formula  space group  system  method  remark  result
stibnite antimony(III) sulfide  -  substitutional yttrium on the antimony site (Y_Sb), Wyckoff 4c, CN = 5 (S), d_avg = 2.70 Å, growth conditions minimizing the formation energy, with μ_Y − μ_Y(element) = -5.95 eV and μ_Sb − μ_Sb(element) = -0.67 eV  r²SCAN+rVV10 with HSE06 band edges  a lower state may be missing; not checked against measurements  E_f(q = +2, EF = E_VBM) -0.42 eV; E_f(q = 0, EF = E_VBM) 0.32 eV; E_f(q = -2, EF = E_VBM) 3.20 eV; formation energy ΔEf with the Fermi level at the center of the bandgap 0.32 eV
alpha-dibismuth tritelluride  -  nickel at an interstitial site (Ni_i), optimal growth conditions for doping, Ni at -0.04 eV on a chemical-potential scale where the pure element is 0  r²SCAN+rVV10 with HSE06 band edges  a lower state may be missing; the defect may not keep this charge in a larger cell; not checked against measurements  E_f(q = -1, EF = E_VBM) 2.20 eV; E_f(q = -2, EF = E_VBM) 3.47 eV
paraguanajuatite (bismuth triselenide)  -  substitutional copper on the bismuth site (Cu_Bi), best-case growth conditions for incorporation, μ_Cu = -0.31 eV and μ_Bi = -0.99 eV with the elemental standard states as zero  r²SCAN+rVV10 with HSE06 band edges  not checked against measurements  E_f(q = -2, EF = E_VBM) 1.54 eV; formation energy ΔEf with the Fermi level at the center of the bandgap 0.73 eV
InAl3As4  P-43m  palladium at an interstitial site (Pd_i), ordered alloy, under the most favorable growth conditions for the defect, Δμ_Pd = -0.75 eV relative to the elemental phase  r²SCAN with HSE06 band edges  a lower state may be missing; the defect may not keep this charge in a larger cell; not checked against measurements  E_f(q = -1, EF = E_VBM) 4.02 eV
hafnium dioxide  Pca2_1  aluminum at an interstitial site (Al_i), each chemical potential set to the energy per atom of the pure element  HSE06  a lower state may be missing; not checked against measurements  E_f(q = -3, EF = E_VBM) 21.69 eV
rhombohedral perovskite lanthanum aluminum oxide  -  cobalt at an interstitial site (Co_i), optimal growth conditions for doping, Co at 0 eV on a chemical-potential scale where the pure element is 0  r²SCAN with HSE06 band edges  a lower state may be missing; not checked against measurements  E_f(q = +3, EF = E_VBM) -1.55 eV; E_f(q = +2, EF = E_VBM) -0.49 eV; E_f(q = +1, EF = E_VBM) 1.53 eV; E_f(q = 0, EF = E_VBM) 5.63 eV; E_f(q = -1, EF = E_VBM) 11.38 eV; formation energy ΔEf with the Fermi level at the center of the bandgap 4.19 eV
MgZnO2  Pmc2_1  substitutional rhenium on the magnesium site (Re_Mg), ordered alloy, at the chemical-potential limit that minimizes the defect formation energy, μ_Re = 0 eV and μ_Mg = -3.48 eV referenced to the elements  r²SCAN with HSE06 band edges  the host itself is unstable; the chemical potentials are unsure; an unsure finite-size correction; not checked against measurements  E_f(q = +4, EF = E_VBM) -4.86 eV; E_f(q = +3, EF = E_VBM) -4.19 eV; formation energy ΔEf with the Fermi level at the center of the bandgap 1.61 eV
galena (PbS)  Fm-3m  interstitial O, in the growth that favours it most, with chemical potentials relative to the elements of -2.12 eV for O  r²SCAN+rVV10 with HSE06 band edges  a lower state may be missing; not checked against measurements  E_f(q = 0, EF = E_VBM) 1.75 eV; E_f(q = -2, EF = E_VBM) 2.22 eV; formation energy ΔEf with the Fermi level at the center of the bandgap 1.42 eV
hafnium(IV) silicate  I4_1/amd  manganese at an interstitial site (Mn_i), optimal growth conditions for doping, Mn at -0.03 eV on a chemical-potential scale where the pure element is 0  r²SCAN with HSE06 band edges  a lower state may be missing; an unsure finite-size correction; not checked against measurements  E_f(q = +4, EF = E_VBM) -7.32 eV; E_f(q = +3, EF = E_VBM) -6.23 eV
cubic Sc2O3  Ia-3  Rh on Sc's site, on the 8a site with 6 O neighbours at a mean 2.12 Å, with the pure elements as reservoirs  HSE06  a hybrid suits this metal reservoir poorly; not checked against measurements  E_f(q = -1, EF = E_VBM) 11.29 eV; E_f(q = -2, EF = E_VBM) 15.70 eV; E_f(q = -4, EF = E_VBM) 26.52 eV
silicon carbodiimide nitride  Aea2  tantalum at an interstitial site (Ta_i), μ_Ta = -3.38 eV referenced to elemental Ta  r²SCAN with HSE06 band edges + a polaron self-interaction correction  a lower state may be missing; the host itself is unstable; the chemical potentials are unsure; not checked against measurements  E_f(q = 0, EF = E_VBM) 5.52 eV; formation energy ΔEf with the Fermi level at the center of the bandgap 5.52 eV
MgZn3Se4  P-43m  substitutional boron on the selenium site (B_Se), ordered alloy, at the chemical-potential limit that minimizes the defect formation energy, μ_B = -0.01 eV and μ_Se = -1.7 eV referenced to the elements  r²SCAN with HSE06 band edges  an unsure finite-size correction; not checked against measurements  E_f(q = +5, EF = E_VBM) 1.74 eV; E_f(q = -3, EF = E_VBM) 11.27 eV
CdI2-type hafnium(IV) sulfide  -  substitutional boron on the sulfur site (B_S), best-case growth conditions for incorporation, μ_B = -0.16 eV and μ_S = -1.23 eV with the elemental standard states as zero  r²SCAN+rVV10 with HSE06 band edges  not checked against measurements  E_f(q = +3, EF = E_VBM) 1.17 eV; E_f(q = +2, EF = E_VBM) 2.33 eV; E_f(q = +1, EF = E_VBM) 3.33 eV; E_f(q = -1, EF = E_VBM) 6.45 eV; E_f(q = -2, EF = E_VBM) 7.96 eV; E_f(q = -3, EF = E_VBM) 9.70 eV
CuAu-ordered GaAlAs2  P-4m2  iron at an interstitial site (Fe_i), ordered alloy, under the most favorable growth conditions for the defect, Δμ_Fe = 0 eV relative to the elemental phase  r²SCAN with HSE06 band edges  a lower state may be missing; the defect may not keep this charge in a larger cell; not checked against measurements  E_f(q = -1, EF = E_VBM) 4.87 eV
B-niobia  C2/c  substitutional zirconium on the niobium site (Zr_Nb), each chemical potential set to the energy per atom of the pure element  HSE06  a hybrid suits this metal reservoir poorly; not checked against measurements  E_f(q = +1, EF = E_VBM) -0.82 eV
ScAl7N8  Cm  platinum at an interstitial site (Pt_i), ordered alloy, under the most favorable growth conditions for the defect, Δμ_Pt = -0.39 eV relative to the elemental phase  r²SCAN with HSE06 band edges  a lower state may be missing; not converged with the cell's size; the host itself is unstable; the chemical potentials are unsure; not checked against measurements  E_f(q = +1, EF = E_VBM) 4.16 eV; E_f(q = 0, EF = E_VBM) 5.70 eV; E_f(q = -1, EF = E_VBM) 10.76 eV; E_f(q = -2, EF = E_VBM) 15.77 eV; E_f(q = -3, EF = E_VBM) 21.43 eV; formation energy ΔEf with the Fermi level at the center of the bandgap 5.70 eV
InAl7N8  Cm  substitutional vanadium on the aluminum site, ordered alloy, Wyckoff position 4b coordinated by 4 N atoms at 1.90 Å on average, with V and Al chemical potentials of -2.51 and -3.06 eV referenced to the pure elements  r²SCAN with HSE06 band edges  not checked against measurements  E_f(q = +2, EF = E_VBM) -2.76 eV; E_f(q = +1, EF = E_VBM) -1.16 eV; E_f(q = 0, EF = E_VBM) 1.32 eV; E_f(q = -1, EF = E_VBM) 5.73 eV; E_f(q = -2, EF = E_VBM) 11.18 eV; formation energy ΔEf with the Fermi level at the center of the bandgap 1.11 eV
InAl3P4  P-43m  substitutional vanadium on the aluminum site, ordered alloy, at the chemical-potential limit that minimizes the defect formation energy, μ_V = -1.09 eV and μ_Al = -0.74 eV referenced to the elements  r²SCAN with HSE06 band edges  not checked against measurements  E_f(q = +2, EF = E_VBM) 1.08 eV; E_f(q = +1, EF = E_VBM) 0.97 eV; E_f(q = 0, EF = E_VBM) 1.46 eV; E_f(q = -1, EF = E_VBM) 3.45 eV; E_f(q = -2, EF = E_VBM) 6.40 eV; formation energy ΔEf with the Fermi level at the center of the bandgap 1.46 eV
ferroelectric strontium bismuth tantalum oxide  -  substitutional copper on the bismuth site (Cu_Bi), best-case growth conditions for incorporation, μ_Cu = -0.47 eV and μ_Bi = -1.73 eV with the elemental standard states as zero  r²SCAN with HSE06 band edges  not checked against measurements  E_f(q = +3, EF = E_VBM) -1.17 eV; E_f(q = +2, EF = E_VBM) -0.21 eV; E_f(q = +1, EF = E_VBM) 1.38 eV; E_f(q = 0, EF = E_VBM) 1.49 eV; E_f(q = -1, EF = E_VBM) 3.10 eV; E_f(q = -2, EF = E_VBM) 6.36 eV
hexagonal moly disilicide  -  manganese at an interstitial site (Mn_i), optimal growth conditions for doping, Mn at -0.47 eV on a chemical-potential scale where the pure element is 0  r²SCAN with HSE06 band edges  an unsure finite-size correction; a lower state may be missing; not checked against measurements  E_f(q = -1, EF = E_VBM) 5.28 eV; E_f(q = -2, EF = E_VBM) 5.63 eV; E_f(q = -3, EF = E_VBM) 6.20 eV; formation energy ΔEf with the Fermi level at the center of the bandgap 5.01 eV
GaAl7N8  Cm  Br on N's site, an ordered alloy, on the 4b site with 3 Al + 1 Ga neighbours at a mean 1.90 Å, in the growth that favours it most, with chemical potentials relative to the elements of -1.31 eV for Br and -1.3 eV for N  r²SCAN with HSE06 band edges  not converged with the cell's size; not checked against measurements  E_f(q = +1, EF = E_VBM) 3.98 eV; E_f(q = -1, EF = E_VBM) 13.98 eV; E_f(q = -2, EF = E_VBM) 19.53 eV
luzonite Ga3AlAs4  -  magnesium at an interstitial site (Mg_i), ordered alloy, under the most favorable growth conditions for the defect, Δμ_Mg = -0.72 eV relative to the elemental phase  r²SCAN with HSE06 band edges  a lower state may be missing; the guest may have taken a host atom's site; not checked against measurements  E_f(q = 0, EF = E_VBM) 2.60 eV
rhombohedral BaTiO3  R3m  Si on O's site, in the growth that favours it most, with chemical potentials relative to the elements of -0.73 eV for Si and -5.09 eV for O  r²SCAN with HSE06 band edges  not checked against measurements  E_f(q = +4, EF = E_VBM) -8.24 eV; E_f(q = +3, EF = E_VBM) -4.75 eV; E_f(q = +2, EF = E_VBM) -1.89 eV; E_f(q = +1, EF = E_VBM) 2.01 eV; E_f(q = 0, EF = E_VBM) 5.32 eV
A-type lanthanum(III) oxide  -  substitutional strontium on the lanthanum site (Sr_La), each chemical potential set to the energy per atom of the pure element  HSE06  a hybrid suits this metal reservoir poorly; not checked against measurements  E_f(q = +2, EF = E_VBM) 2.52 eV